Sr/Ti co-doped rocksalt GaN with 4.17% Sr and 4.17% Ti on the cation sites, stress-free, one quasi-random Ga44Sr2Ti2N48 cell
functional: r2SCAN+rVV10
remark: not checked against measurements
unit-cell dimension a: 4.267 Å